* monoclinic KNb(AsO4)2 [C2/c]: r2SCAN+rVV10 B_0 31 GPa